PBEsol ΔSCF on r2SCAN+rVV10 geometries predicts that a Hf atom (bonded to 3 N and 5 C, and to 2 O of the surface) of intact adsorbed HfCp(NMe2)3 on clean monoclinic HfO$_2$(001) slab (coverage 0.95 per nm²) (remark: not checked against measurements; the surface is metastable, as it has a lower form; partly dissociated, with a bond stretched by over 18%; a bond of the surface opens; less sure for a transition metal in a compound) has a core-level Hf 4f7/2 binding-energy shift (relative to Hf bonded to 3 N and 5 C in gaseous HfCp(NMe2)3) of 0.88 eV.

optB88-vdW//rev-vdW-DF2 predicts that CH3O adsorbed on Mo(110) precovered with 2.9 (CH3)3CN per nm² (1.75 nm² cell) (remark: the same calculation in rev-vdW-DF2 missed its lab check on clean surfaces; the clean surface's cell may differ in width) has a change in adsorption energy from the clean surface (positive if weaker) of 0.32 eV.

r2SCAN predicts that Mg on Si's site next to Ti on Si's site in β-Si3N4 [P63/m] (net spin 1 μB at charge -1 and 0 μB at charge -2) (remark: such energies were too low in their lab check) has a vertical emission energy if radiative (electron capture at charge -1) of 3.41 eV and a vertical photoionization energy (hole release from charge -1) of 1.58 eV.

HSE06 + one-dimensional multiphonon theory predicts that an antimony–platinum defect pair ($\mathrm{Sb_{Si}}$–$\mathrm{Pt_{Si}}$) in Si-I (net spin 0 μB at charge +1 and 1 μB at charge 0) (remark: from an extrapolated curve; other routes probably dominate; such values missed their lab check badly, and real capture can be far faster) has a direct multiphonon capture cross-section at 150 K (hole capture at charge 0) of 2.5e-21 cm², a direct multiphonon capture cross-section at 450 K (hole capture at charge 0) of 2.9e-17 cm², a direct multiphonon capture coefficient at 300 K (hole capture at charge 0) of 2.1e-11 cm³/s and an activation energy of the capture cross-section near 300 K (hole capture at charge 0) of 0.22 eV.

PBEsol predicts that the band of the bend of CH bonded to two C and Ru (the 5th highest in wavenumber of 7 such; one mode per cell) at the reacting site after the step C5H5* → C5H4* + H* (earlier: Cp is adsorbed alone) on clean Ru(0001) surface (1.0 nm² cell) (remark: such values missed their lab check in r2SCAN+rVV10; the product may have lower forms) has a harmonic wavenumber of 840 cm-1.

HISS predicts that a hydrogen–iron defect pair ($\mathrm{H_{i}}$–$\mathrm{Fe_{Ga}}$) in monoclinic Ga$_2$O$_3$ (on the Ga site with 6 O neighbours at a mean 2.00 Å, net spin 4 μB at charge +2 and 5 μB at charge +1) (remark: the pair isn't bound at some charges; the host also self-traps holes; such values missed their lab check) has a vertical photoionization energy (hole release from charge +2) of 1.79 eV.

r2SCAN on r2SCAN+rVV10 geometries gives the reaction Si-CH3 + CH3OH → Si-OCH3 + CH4 of one molecule with one Si-CH3 bond in hydrogenated amorphous silicon-carbon alloy (a-SiC:H) with 42 at.% H (model composition Si$_{40}$C$_{44}$H$_{60}$) (at one 1.89 Å bond picked for a low product, with the attacked Si bonded to 4 C, and the leaving C to 3 H and 1 Si at angles of 104°, 109° and 122° to the bond) (remark: the same calculation in r2SCAN+rVV10 missed its lab check on reaction energies; the glass is a bond-switching model) a reaction energy (from the free gas and the empty glass, with the by-product removed to the gas, negative if favourable) of -1.39 eV.

rev-vdW-DF2 predicts that the band of the twist of CH2 bonded to C and N (mixed with the wag of CH2 bonded to C and N; one mode per cell) at the reacting site after the step O-H* + (O)2Hf(NEtMe)2* → (O)3Hf(NEtMe)* + HNEtMe (earlier: Hf(NEtMe)4 binds at O-H and loses NEtMe as HNEtMe, then the grafted group loses NEtMe as HNEtMe to another O-H) on amorphous SiO$_2$ surface with 4.1 OH groups per nm² (1.5 nm² cell) (remark: such values missed their lab check in r2SCAN+rVV10; one small patch, and a learned potential made the glass; the product may have lower forms) has a harmonic wavenumber of 1296 cm-1.

r2SCAN+rVV10//rev-vdW-DF2 predicts that the dissociation step Mo(CO)6(ad) → Mo(CO)5(ad) + CO(ad) on β-Mo2N(001) with mixed Mo/N termination (remark: the same calculation in rev-vdW-DF2 missed its lab check; only an estimate, as no saddle converged) has an activation barrier from the adsorbed reactant of 0.40 eV and an energy of the transition state relative to the gas-phase reactant of -3.70 eV.

r2SCAN gives a Ga atom (bonded to 4 O; 3.94 Å from the defect) at an O vacancy holding two H (charge +2; as one H on metal and a hydroxyl; the missing O was bonded to 3 Ga; nearest metals Ga at 1.9 Å, Ga at 1.9 Å, Ga at 3.1 Å, Ga at 3.8 Å and Ga at 3.9 Å) in amorphous oxide of In and Ga in the atomic ratio 1:5 (remark: such values missed their lab check; a learned potential made the glass) a quadrupole coupling C_Q of ⁷¹Ga of -15.0 MHz and a field-gradient asymmetry η of 0.12.

optB86b-vdW on r2SCAN geometries gives dissolved Ag in NbC [Fm-3m] (rich limits set by the pure elements or spontaneous vacancies, ignoring other compounds) (remark: the same calculation in r2SCAN missed its lab check; this route is in doubt) an equilibrium activation energy of diffusion by Nb vacancies, from its most stable site (Nb-rich) of 6.96 eV, an equilibrium activation energy of diffusion by C vacancies, from its most stable site (Nb-rich) of 3.09 eV, an equilibrium activation energy of diffusion by Nb vacancies, from its most stable site (C-rich) of 6.69 eV and an equilibrium activation energy of diffusion by C vacancies, from its most stable site (C-rich) of 3.32 eV.

DD-r2SCAN predicts that a titanium–scandium defect pair ($\mathrm{Ti_{Al}}$–$\mathrm{Sc_{Al}}$) in wurtzite AlN (in its lowest form at each charge) (remark: not checked against measurements) has a transition level above valence band (+1/0) of 3.95 eV, a pressure coefficient of the transition level's height above the valence band (+1/0) of 12 meV/GPa and a pressure coefficient of the transition level's depth below the conduction band (+1/0) of 32 meV/GPa.

HSE06 on r2SCAN+rVV10 geometries gives polar o-ZrO$_2$ co-doped with cation-site Y (3.12%) and anion-site H (1.56%) (stress-free, one quasi-random Zr31YO63H cell, uniform polarization reversal with oxygen crossing the cation planes, through Pbcm) a theoretical band gap (at the transition state) of 5.5 eV.

PBEsol on r2SCAN geometries predicts that vacancy-assisted calcium migration in titanium aluminum nitride (Ti$_2$AlN) [P6$_3$/mmc] (on Al's site, paired with a vacancy of Al) (remark: the same calculation in r2SCAN missed its lab check) has an activation energy of diffusion at a fixed vacancy concentration of 0.56 eV.

HSE06 predicts that fluorine interstitial defect in a-In-Ga-O, In/Ga = 1/2 (mean over 3 sites with 2 Ga around the defect's anion) (remark: a learned potential made the glass; not checked against measurements; a lower hop is often missed; one hop doesn't show how mobile it is) has a lowest single-hop barrier (charge -1, F moves to another place) of 0.76 eV.

PBEsol on HSE06 geometries predicts that a substitutional yttrium impurity at the germanium site ($\mathrm{Y_{Ge}}$) in hexagonal GeO$_2$ (charge +1, spin 1, about C1 symmetry, nucleus: Ge with 4 O at 1.72 to 1.81 Å, 4.04 Å from the atom with the most spin) (remark: a lower, rearranged state exists; the ground state is unsure) has a quadrupole coupling eQVzz/h of ⁷³Ge of -22.3 MHz and a net spin on the atom (in its Voronoi cell) of -0.007 electrons.

PBEsol on HSE06 geometries gives F on C's site next to Ti on Si's site in 4H-SiC [P63mc] (4H polytype, charge 0, spin 1/2, on the hexagonal site of Si and the quasi-cubic site of C, about Cs symmetry) a net spin on all the C atoms of 0.18 electrons, a net spin on all the F atoms of 0.06 electrons, a net spin on all the Si atoms of 0.32 electrons and a net spin on all the Ti atoms of 0.44 electrons.

HSE06 gives a calcium–carbon defect pair ($\mathrm{Ca_{Al}}$–$\mathrm{C_{Al}}$) in α-Al$_2$O$_3$ [R$\bar{3}$c] (in its lowest form at each charge) (remark: the supercell may bias an open shell's anisotropy; a charge isn't stable at this strain; not checked against measurements) a transition level above the valence band top at -2% biaxial strain in the (001) plane (-1/-2) of 5.437 eV.

r2SCAN gives the (33-65) twin boundary in WC-type TaN (remark: not checked against measurements; a lower structure may exist; the cut leaves faces that lie above the crystal's plain ones) a work of separation of 3.84 J/m².

r2SCAN gives C diffusion along the coincidence interface of Cu(111) with Ti(0001) (matched at 4:3 surface cells, rotated by 30°, Ti strained by -0.6% and -0.6%) (remark: this method missed its lab check; an idealized interface; the defect probably lies lower away from the interface) an activation energy including any defect formation (along [-101]) of 0.32 eV, an activation energy including any defect formation (along [1-21]) of 0.32 eV, an activation energy in the easiest direction minus the bulk's of -0.84 eV and an activation energy in the easiest direction minus the bulk's, plus the segregation energy of -3.11 eV.

r2SCAN on r2SCAN+rVV10 geometries predicts that the adsorbed product of the step O-H* + SiH(NMe2)3 → O-SiH(NMe2)2* + HNMe2 on hydroxylated monoclinic ZrO$_2$($\bar{1}$11) surface (4.5 bridging OH/nm²) (coverage 0.75 per nm²) (remark: the product may have lower forms) has a shift of the vacuum level by the adsorbate (relative to the adsorbate-free surface) of -0.53 eV.

LC-ωPBE-D3(BJ)/SMD//B3LYP-D4 predicts that the aqueous oxidation of the Si-H bond of SiH-H on an edge of a ten-atom cage cut from silicon and capped with H, as on a (100) face (a cluster model of silicon) by H2O2 with F⁻ (3 further explicit waters, etchant at 1 mol/L, its parts already together, multistep oxidation) (remark: this method missed its lab check) has a Gibbs energy of the reactant complex relative to the separated reactants (25 °C) of 25.4 kJ/mol, a Gibbs energy of the first transition state relative to the separated reactants (Si-O forms and 2 H transfers, 25 °C) of 76.9 kJ/mol, a Gibbs energy of the intermediate relative to the separated reactants (adduct, 25 °C) of 82.8 kJ/mol, a Gibbs energy of the second transition state relative to the separated reactants (H-O forms, Si-H breaks, O-O breaks and H transfer, 25 °C) of 150.2 kJ/mol and a Gibbs energy of the product complex relative to the separated reactants (25 °C) of -404.5 kJ/mol.

BEEF-vdW + harmonic transition-state theory on rescaled rev-vdW-DF2 geometries and vibrations predicts that the outward S diffusion step at the Ti$_5$Si$_3$(0001) surface terminated by Si and Ti (2.1 S atoms/nm², from its most stable site up to 2.15 Å deep to that on the surface) (remark: not checked against measurements) has a log10 of the rate constant in s⁻¹ (200 °C) of -15.3, a log10 of the rate constant in s⁻¹ (300 °C) of -10.4 and a log10 of the rate constant in s⁻¹ (400 °C) of -6.9.

transition-state theory with Eckart tunneling on PW6B95-D3(BJ)//ωB97X-D3(BJ) predicts that the gas-phase addition Mo((CH3)3CN)2Cl2 + HCl → Mo((CH3)3CNH)((CH3)3CN)Cl3 (remark: not checked against measurements; may be far slower at low pressure) has a log10 of the rate constant in cm³ molecule⁻¹ s⁻¹ (100 °C, high-pressure limit) of -15.2, a log10 of the rate constant in cm³ molecule⁻¹ s⁻¹ (200 °C, high-pressure limit) of -14.9, a log10 of the rate constant in cm³ molecule⁻¹ s⁻¹ (300 °C, high-pressure limit) of -14.7 and a log10 of the rate constant in cm³ molecule⁻¹ s⁻¹ (400 °C, high-pressure limit) of -14.5.

ωB97X-D3(BJ) gives the gas-phase oxidative addition Rh(hfac)(CO) + CH4 → RhH(hfac)(CH3)(CO) (hfac: hexafluoroacetylacetonate) (remark: a species has a lower, rearranged form) a Hirshfeld charge on the Rh in the product of 0.43 e.

HSE06 predicts that m-phase Hf$_{0.75}$Zr$_{0.25}$O$_2$ (P21/c) with a germanium content of 3.12% of all cations (stress-free, one quasi-random Hf23Zr8GeO64 cell) (remark: not checked against measurements) has a theoretical band gap (counting any defect levels) of 5.4 eV.

r2SCAN predicts that an In atom (with a share of the trapped electrons; neighbours O at 2.10, 2.12 and 2.21 Å; nearest metal Ga at 2.85 Å; 1.4 Å from the defect) at an O vacancy (charge 0; the missing O was bonded to 1 In and 2 Ga; nearest metals In at 1.4 Å, Ga at 1.8 Å, Ga at 2.3 Å, In at 3.5 Å and In at 3.5 Å) in non-crystalline In–Ga–Zn oxide with [In]:[Ga]:[Zn] = 3:1:1 (remark: such values missed their lab check, which had only other elements; a learned potential made the glass; it may ionize in a larger cell) has a quadrupole coupling C_Q of ¹¹⁵In of -187 MHz and a field-gradient asymmetry η of 0.84.

r2SCAN gives an O atom (bonded to 2 In and 2 Zn at 1.88 to 2.24 Å) in amorphous oxide of In and Zn in the atomic ratio 2:1 (defect-free, quenched sample 7) (remark: such values missed their lab check; a learned potential made the glass) a quadrupole coupling C_Q of ¹⁷O of -1.27 MHz and a field-gradient asymmetry η of 0.58.

PBEsol + Landauer transport predicts that the fcc Cu Σ5(001) twist GB with Ti solute (substituting for Cu, 1.56 solute atoms per nm²) (remark: the same calculation in r2SCAN missed its lab check on pure metals' clean boundaries; what a magnetic solute adds depends strongly on the functional; the functionals differ on the solute's moment; may not be converged; its magnetic state is unsure) has a specific resistance added to the clean boundary's of 0.257 fΩ m², a specific resistance of 0.417 fΩ m², a mean electron reflection probability of 31.7 % and a Landauer conductance per area of 0.7586 ×10¹⁵ S/m².

RPBE//rev-vdW-DF2 gives the reaction Ir(C2H4)2(acac)* → Ir(C2H4)2* + acac* on Ir(111) precovered with 23.0 B per nm² (1.61 nm² cell, acac: acetylacetonate) (remark: the layer has a lower arrangement that the search missed; the barrier may be too high, as the path starts above the reactants' lowest state; the search may have missed a lower arrangement of the layer; the saddle is mainly another motion than the bond's breaking; the clean surface's value is doubtful) an energy of the transition state less that on the clean surface, both relative to the gas of -0.80 eV.

PBE0-D3(BJ)/SMD//B3LYP-D4 predicts that Si–Si scission by aqueous NH$_4$⁺/HF$_2$⁻ in SiH$_2$(OH)-SiH$_3$ (Si cluster model) (3 further explicit waters, etchant at 1 mol/L, its parts already together, associative path) (remark: this method missed its lab check; no saddle was found, so a constrained structure stands in for it) has a Gibbs energy of the first transition state relative to the separated reactants (Si-F forms and 2 H transfers, 25 °C) of 70.1 kJ/mol.

HSE06 gives vacant Ga site near the interface of pseudomorphic Al$_{0.5}$Ga$_{0.5}$N on GaN(0001) (3.5 Å into the Al0.5Ga0.5N from interface 2, the N face, (000-1), of GaN against Al0.5Ga0.5N, at a site bonded to 4 N) (remark: one site in one model; a metastable level; a broken-symmetry spin state; this method missed its lab check) a transition level above valence band of GaN (+1/0) of 0.52 eV, a transition level below conduction band of GaN (+1/0) of 2.69 eV, a transition level above valence band of Al0.5Ga0.5N (+1/0) of 0.94 eV and a transition level below conduction band of Al0.5Ga0.5N (+1/0) of 3.21 eV.